DFT results

formula, symmetry, system, theory, average distance between the defect H atom and 2 neighboring Al atoms [Å]
wurtzite AlN, P63mc, "Zr on Al's site next to interstitial H, charge 0, Cs symmetry", HSE06 at r2SCAN's lattice, 1.819